According to r2SCAN meta-GGA, trigonal Ca2CuZn6 (space group P-3m1) has a formation energy per atom of -0.20 eV atom⁻¹.

According to HSE06 hybrid DFT, tetragonal Zn4SSeTe2 (space group I-42m) (remark: doubtful: it includes the strain energy of another functional's geometry) has a formation energy per atom of -0.71 eV atom⁻¹.

At the r²SCAN+rVV10 level, Ta2Se (space group P4/nmm) shows a formation energy per atom of -0.53 eV atom⁻¹.

According to vdW-DF3-opt1, KRbNa2ZrS3Se (space group Cm) has a formation energy per atom of -1.38 eV atom⁻¹.

According to HSE06 hybrid DFT, tetragonal VNi2Si2 (space group I4/mmm) has a formation energy per atom of -0.49 eV atom⁻¹.

According to r2SCAN meta-GGA, trigonal BiAgSeS (space group P3m1) has a formation energy per atom of -0.31 eV atom⁻¹.

At the optB88-vdW level, orthorhombic Ti2SiGe (space group Amm2) shows a formation energy per atom of -0.58 eV atom⁻¹.

At the GGA-PBEsol level, trigonal Y3SbBi2 (space group P-3m1) shows a formation energy per atom of -1.04 eV atom⁻¹.